DFT results

Task: estimate the DFT-r2SCAN result for an O atom (bonded to 2 In and 2 Zn; 3.57 Å from the defect) at an O vacancy holding one H (charge -1; as H on metal; the missing O was bonded to 2 In, 1 Ga and 1 Zn; nearest metals Zn at 1.8 Å, Ga at 1.9 Å, In at 2.0 Å, In at 2.6 Å and In at 3.8 Å) in amorphous InGaZnO4 of low density (5.24 g/cm³) (remark: not checked against measurements; a learned potential made the glass; it may ionize in a larger cell; metals trap two of the electrons, and in HSE06 such forms are almost never as stable as charge +1; without the cell's charged background, about 0.2 eV higher per unit of positive charge; with the core hole its sign may differ).
Answer: initial-state O 1s core-level shift (CLS) from the mean O binding energy in the defect-free film -0.16 eV and initial-state O 1s core-level shift (CLS) from the same atom's binding energy in the pristine structure -0.06 eV